Calculations on the reaction CH2CHCH* → CHCHCH* + H* on Al/Ni-terminated NiAl(110) with harmonic transition-state theory on rev-vdW-DF2 (remark: this method missed its lab check on barriers) yield a 200 °C forward rate constant, log10(k/s⁻¹) of 7.4, a 300 °C forward rate constant, log10(k/s⁻¹) of 8.4, a 400 °C forward rate constant, log10(k/s⁻¹) of 9.2 and a log₁₀(k_−1/s⁻¹), reverse step, per site with θ = 1 for each reacting adsorbate, T = 300 °C of 7.7.

With HSE06-D3(BJ)//r2SCAN+rVV10 with a ωB97M-V cluster correction, we obtain for the etch step (*Si)2Ge(OH)2 + H2O(g) + H2O(g) → (*Si)Ge(OH)3 + *SiH + H2O(g) (H2O breaking the Ge-Si back bond, with a second H2O as the proton's relay; once the site has reacted with 1 H2O) on Si0.5Ge0.5(100)-(2×1), with one H on each dimer atom (at the Ge that starts bonded to O at 1.79, O at 1.81, Si at 2.40 and Si at 2.41 Å, whose 2.40 Å bond breaks, 1.22 nm² cell) (remark: not checked against measurements; one random arrangement of the alloy) an energy of co-adsorption of both molecules prior to reaction (exothermic negative) of -1.01 eV, an overall reaction energy (isolated reactants to isolated products) of -0.01 eV, a ΔE (separated reactants → adsorbed products) of -0.43 eV and a desorption energy of the gas-phase product of 0.43 eV.

With r2SCAN+rVV10 on rev-vdW-DF2 geometries, we obtain for an ordered monolayer of the thiol C2H6S (R-SH → RS* + H*, R = ethyl, H* on a surface anion) on bare Cu2O(111) (3.23 molecules per nm², 1 per cell) (remark: this kind of calculation missed its lab check; such changes were mostly too negative; a non-stoichiometric surface may be more stable; includes a rearrangement of the surface) a surface-dipole contribution to the work function change on coating (vacuum-level step, no band bending) of -0.79 eV.

Calculations on the gas-phase reaction [Zn(SH)2]2 → 2 Zn(SH)2 with r2SCAN-D4//PBE0-D3(BJ) (remark: not checked against measurements) yield a dissociation enthalpy ΔH at 298 K of 105.9 kJ/mol.